Calculated properties

CaLaZn [I4mm], neutral Ca vacancy, 27-atom cell by HSE06 hybrid DFT → mean density of states in a window of roughly ±0.4 eV centred on E_F 0.894 states/eV per atom
(10-10)-oriented NiAs-type NbS surface, 11.3 Å film by HSE06 hybrid DFT → WF 3.98 eV
Hf6InN [R-3], (11-20) surface, 8.4 Å film by optB88-vdW (remark: doubtful: it includes the strain energy of another functional's geometry) → surface formation energy 2.07 J/m²
ordered RhNiAs0.5P0.5 [P4mm], neutral Rh_{As}, 24-atom cell, from the pure elements by OFR2 (remark: doubtful: it includes the strain energy of another functional's geometry) → ΔE_f 3.64 eV
Cu2C3S3 [P-1], Pt substituting for S (site 2 of 3), 1 in 12 by r2SCAN+SOC (remark: doubtful: it includes the strain energy of another functional's geometry) → substitutional energy 2.26 eV
Rb2CdNiF6 [Fm-3m] by r2SCAN meta-GGA (remark: not the ground state) → formation energy per atom -2.67 eV/atom
(100)-oriented FrAgF5 surface [C2/m], 13.3 Å film by PET-MAD-S 1.6 (machine-learned potential) → surface formation energy 0.16 J/m²
IrNiSe4 [C2/m], neutral V_{Ir}, 36-atom cell, from the pure elements by N12 (remark: doubtful: it includes the strain energy of another functional's geometry) → ΔE_f 1.65 eV
SrCuTiH6 [F-43m], neutral V_{Cu}, 36-atom cell, from the pure elements by r2SCAN meta-GGA (remark: doubtful: it includes the strain energy of another functional's geometry) → ΔE_f 0.56 eV
CaPb2O2Cl2 [C2/m] by optB86b-vdW → computed smallest direct gap 2.559 eV
ordered In0.375Ga0.625P [Cm], Ge_{Ga} (site 2 of 5), 1 in 15 by r2SCAN meta-GGA → a-axis lattice constant 6.912 angstrom, lattice parameter b 3.990 angstrom, lattice parameter c 26.10 angstrom, ⟨d_NN⟩ (dopant site, 4-fold coordination) 2.427 angstrom, per-atom volume change ΔV/V_0 0.614 %
CsAlCl4 [Pnma], Te_{Cl} (site 1 of 3), 1 in 32 by PBEsol+D3(BJ) → total magnetic moment per cell 1 μB, highest spin magnetic moment among all atomic sites 0.822 μB
K2CuO2, (110) slab, about 11 Å thick (on the ordered crystal's own axes), with Hg for the outermost Cu by r2SCAN meta-GGA → computed band-gap energy 0.28 eV
NbCo4Cu [F-43m], Zn_{Co}, 1 in 16 by r2SCAN+rVV10 → substitutional energy 0.08 eV
HfZr3Ti4N4 [Pm], neutral Zr interstitial, 24-atom cell, from the pure elements by DFT (PBEsol) → ΔE_f 4.59 eV
H4MnSOCl2 [C2] by HSE06 hybrid DFT → highest spin magnetic moment among all atomic sites 4.221 μB
(100)-oriented Cs2IrFCl5 surface [I4mm], 3.6 Å film by r2SCAN+D3(BJ) → highest spin magnetic moment among all atomic sites 0.546 μB
CaScSb [I4/mmm], (100) surface, 4.5 Å film by MACE-MPA-0 (machine-learned potential) → surface formation energy 0.75 J/m²
HfSe3 [P21/m], Cu substituting for Se (site 1 of 3), 1 in 24 by HSE06+D3(BJ) (remark: doubtful) → substitutional energy 0.77 eV
MgSe2 [Pnnm], neutral Se_{Mg}, 24-atom cell, Se-rich by optB88-vdW (remark: doubtful: it includes the strain energy of another functional's geometry) → ΔE_f 1.75 eV
Sr3Mg2In9 [C2/m], Si_{In} (8-fold site), 1 in 18 by rev-vdW-DF2 (remark: doubtful: it includes the strain energy of another functional's geometry) → substitutional energy 0.94 eV
BaSnCuSe3, (001) slab, about 9 Å thick (on the ordered crystal's own axes), with S for the outermost Se by DFT (PBEsol) → mean nearest-neighbour distance 2.598 angstrom, vertical distance between the top and bottom atoms 5.881 angstrom, substituent–host nearest-neighbor distance in the film 2.232 angstrom
(010)-oriented honeycomb layered Na3SbCo2O6 surface, 4.5 Å film by HISS (remark: doubtful: it includes the strain energy of another functional's geometry) → surface formation energy 1.09 J/m²
V4Ru3Co [P4/mmm] by DFT (PBEsol) → elastic constant C13 213.6 GPa, elastic constant C33 329.7 GPa, elastic constant C44 104.3 GPa, highest spin magnetic moment among all atomic sites 0.933 μB, ν_VRH 0.356, longitudinal sound velocity v_l (polycrystalline) 6.340 km/s
(001)-oriented ThCrS3 surface [Pnma], 5.8 Å film by HSE06 hybrid DFT (remark: not the ground state; doubtful) → computed band-gap energy 1.43 eV
(11-20)-oriented CsInBiH surface [P3m1], 9.5 Å film by WC (remark: doubtful: it includes the strain energy of another functional's geometry) → surface formation energy 0.34 J/m²
ordered NbWS3.5Te0.5 [Cm] by rev-vdW-DF2 → mean density of states in a window of roughly ±0.4 eV centred on E_F 0.501 states/eV per atom
Ti4Pd [I4/mmm], Ta substituting for Ti (next to 1 Pd and 13 Ti), 1 in 20 by r2SCAN+SOC (remark: doubtful: it includes the strain energy of another functional's geometry) → substitutional energy -0.09 eV
Au6Ag5In, (001) film, about 12 Å thick ({110} on the underlying tetragonal axes), with Hg for the outermost Au by WC (remark: doubtful) → WF 3.94 eV
(001)-oriented SrCa2Te3 surface [Immm], 6.8 Å film by r2SCAN+D3(BJ) → conduction band minimum below the vacuum level 3.03 eV
PtNi5Al6 [Pmmm] by r2SCAN meta-GGA → mean density of states in a window of roughly ±0.4 eV centred on E_F 0.414 states/eV per atom
MgSc14Hf [P4/mmm], neutral V_{Sc} (site 1 of 5), 32-atom cell by r2SCAN meta-GGA → mean density of states in a window of roughly ±0.4 eV centred on E_F 1.634 states/eV per atom